First-principles data

We ran rev-vdW-DF2 on CH3CHNH adsorbed on Pt(111) and found that its shortest bond from adsorbate C to surface Pt is 2.08 Å, its shortest bond from adsorbate N to surface Pt is 2.08 Å, its longest C-H bond length within the adsorbate is 1.11 Å, its C-C bond length within the adsorbate is 1.51 Å, its C-N bond length within the adsorbate is 1.46 Å and its N-H bond length within the adsorbate is 1.03 Å.